Within r2SCAN+rVV10, Ni₃La₂Ge (P-6m2, No. 187) is found to have a mean atomic volume of 20 Å3/atom.

Cu₂Fe₄ScZr₅ (I4/mmm, No. 139) was studied in r²SCAN, where its mean atomic volume equals 16 Å3/atom.

WRh3Al2 (P4/mmm) was studied in GGA-PBEsol, where its mean atomic volume equals 14 Å3/atom.

Within PET-OMAD-S (machine-learned potential), AgLa₃Mg₂ (P4/mmm, No. 123) is found to have a mean atomic volume of 29 Å3/atom.

Cu₂AgMg (I4/mmm, No. 139) was studied in EAM (force field), where its mean atomic volume equals 16 Å3/atom.

Within Stillinger-Weber (force field), HgZn4S3Te2 (Cm) is found to have a mean atomic volume of 24 Å3/atom.

Within PET-OMAD-S (machine-learned potential), ordered LiTiPtAl₀.₇₅Ga₀.₂₅ (I4mm, No. 107) is found to have a mean atomic volume of 15 Å3/atom.

Within PET-OMat-S (machine-learned potential), Al₇Cu₂Ni₃Pt₂ (Amm2, No. 38) is found to have a mean atomic volume of 13 Å3/atom.